Calculated properties

Q: What does r2SCAN ΔSCF on r2SCAN+rVV10 geometries give for a surface Ru atom (bonded to 9 Ru, and to O of the adsorbate; 1.1 Å below the adsorbate-free surface's top heavy atom; one of 2 alike) beside intact adsorbed Hf(OtBu)4 on Ru(0001)-(2×2) with 0.25 ML of O in hcp sites (coverage 0.57 per nm²) (remark: its lab check passed, but had no case like this; a bond of the surface opens)?
A: The core-level Ru 3d5/2 binding energy (from the Fermi level, calibrated to one measured line) is 279.63 eV, the core-level Ru 3d5/2 binding-energy shift (relative to the substrate's own line) is -0.36 eV, the initial-state part of the Ru 3d5/2 shift (relative to the substrate's own line) is -0.28 eV and the final-state (screening) part of the Ru 3d5/2 shift (relative to the substrate's own line) is -0.08 eV.